| compound | case | functional | remark | bulk-to-segregation-site energy difference for the solute, substitutional in bulk NiAl as reference (negative = exothermic segregation) [eV] |
|---|---|---|---|---|
| Cl substituting for Ni at the Σ3 (112)[1-10] symmetric tilt grain boundary in CsCl-type NiAl | substituting on the most open Ni site, one solute atom per 0.80 nm² | r2SCAN | not checked against measurements | -0.09 |